Calculated properties

the reaction CF2O* → CFO* + F* on Ru(0001) by r²SCAN+rVV10//rev-vdW-DF2 (remark: the same calculation in rev-vdW-DF2 missed its lab check) -> E$_{TS}$ − E$_{IS}$, with the adsorbed reactant as initial state 0.05 eV, transition-state energy referenced to the vapor-phase reactant -1.07 eV
BHI* → BI* + H* on Mo(321) by rev-vdW-DF2 (remark: this method missed its lab check; a lower path, on which other bonds change too, may exist; further bonds break past the saddle) -> E$_{TS}$ − E$_{IS}$, with the adsorbed reactant as initial state 0.75 eV
loss of the cyclic CCH$_{2}$CH$_{2}$CHCHCH$_{2}$CH$_{2}$CH ligand from adsorbed Rh(cyclo-CCH$_{2}$CH$_{2}$CHCHCH$_{2}$CH$_{2}$CH) to the Rh(211) surface, leaving Rh* by RPBE//rev-vdW-DF2 (remark: DFT didn't follow the whole path; the saddle is mainly another motion than the bond's breaking) -> E$_{TS}$ − E$_{IS}$, with the adsorbed reactant as initial state 1.93 eV
cyclo[CH$_{2}$CH$_{2}$CH$_{2}$CH$_{2}$CH$_{2}$CH$_{2}$]* → cyclo[CH$_{2}$CH$_{2}$CH$_{2}$CH$_{2}$CH$_{2}$CH]* + H* on Ir(211) by RPBE//rev-vdW-DF2 (remark: the reactant is unbound in this method, so this means little) -> E$_{TS}$ − E$_{IS}$, with the adsorbed reactant as initial state 0.48 eV
reaction Ti(CH3NCH2)(N(CH3)2)Cl2* → Ti(N(CH3)2)Cl2* + CH3NCH2* on Al-terminated Al3Ti(110) by RPBE//rev-vdW-DF2 -> E$_{TS}$ − E$_{IS}$, with the adsorbed reactant as initial state 0.29 eV